First-principles data

Within HSE06, Sr2IrH5 [I4mm] is found to have a softest optical mode frequency at q = 0 (negative if unstable) of 112.5 cm-1.
ZnIrSr [Imma] was studied in PBEsol, where its N(E) within ~0.2 eV of E$_F$ equals 0.704 states/eV per atom, its Hill shear modulus equals 36.40 GPa, its VRH Young's modulus equals 97.21 GPa, its polarization-averaged intraband plasma energy equals 3.314 eV, its directionally averaged resistivity–mean free path product equals 18.03 10⁻¹⁶ Ω m² and its Poisson's ratio (Hill) equals 0.335.